Calculated properties

- sulphur trioxide [P-42_1c], pressurized to 4 GPa: r²SCAN+D3(BJ) lattice constant a 8.880 Å, lattice constant c 4.610 Å, density 2.926 g/cm³, mean distance to the nearest neighbour 1.451 Å, shortest distance from O to its first shell of neighbours 1.394 Å, longest distance from O to its first shell of neighbours 1.629 Å [measured: SO3 (phase not stated) at ambient pressure: density = 2.285 g/cm³ (195 K)]
- LaPtAsO [P4/nmm]: r2SCAN lattice constant a 4.270 Å, lattice constant c 8.231 Å, density 9.402 g/cm³, mean distance to the nearest neighbour 2.456 Å
- InTlF6 [R-3]: r2SCAN lattice constant a 5.241 Å, density 5.994 g/cm³, mean distance to the nearest neighbour 2.095 Å
- HfZrO2Se2 [Pmm2], pressurized to 4 GPa: PBEsol lattice constant a 3.890 Å, lattice constant b 3.899 Å, lattice constant c 7.446 Å, density 6.758 g/cm³, mean distance to the nearest neighbour 2.197 Å, shortest distance from Hf to its first shell of neighbours 1.959 Å
- Al3Ga4N4P3 [Imm2]: r²SCAN+rVV10 lattice constant a 3.475 Å, lattice constant b 3.478 Å, lattice constant c 33.66 Å, density 4.153 g/cm³, mean distance to the nearest neighbour 2.080 Å, shortest distance from P to its first shell of neighbours 2.271 Å
- Ga4Al3P3Sb4 [R3m], +0.8% biaxial strain in the (0001) plane: r2SCAN lattice constant a 4.181 Å, lattice constant c 70.95 Å, density 4.359 g/cm³, mean distance to the nearest neighbour 2.481 Å, shortest distance from Sb to its first shell of neighbours 2.598 Å, longest distance from Sb to its first shell of neighbours 2.674 Å
- Cd2Hg3Te5 [R3m]: r2SCAN lattice constant a 4.650 Å, lattice constant c 56.80 Å, density 6.859 g/cm³, mean distance to the nearest neighbour 2.843 Å
- Zr4TiTaN6 [Amm2], ε_biax = +1% in the (100) plane: r2SCAN lattice constant a 5.417 Å, lattice constant b 3.141 Å, lattice constant c 16.32 Å, density 8.106 g/cm³, mean distance to the nearest neighbour 2.231 Å, shortest distance from Ti to its first shell of neighbours 2.219 Å